DFT results

amorphous InGaZnO<sub>4</sub> generated with a cooling rate of 3 K/ps, In atom (neighbours O at 2.06, 2.18, 2.20, 2.27 and 2.29 Å; nearest metal Zn at 2.92 Å; 2.08 Å from the defect) at an O vacancy (charge +1; the missing O was bonded to 2 In and 1 Ga; nearest metals In at 2.0 Å, Ga at 2.0 Å, In at 2.1 Å, Ga at 3.3 Å and Zn at 3.5 Å) | LAK on r²SCAN geometries (remark: not checked against measurements; a learned potential made the glass; it may ionize in a larger cell; the isotropic part lacks core polarization; this form is never the stable one in HSE06) | isotropic ¹¹⁵In hyperfine coupling: 790 MHz | principal ¹¹⁵In hyperfine value (smallest in size): 754 MHz | principal ¹¹⁵In hyperfine value (middle in size): 758 MHz | principal ¹¹⁵In hyperfine value (largest in size): 858 MHz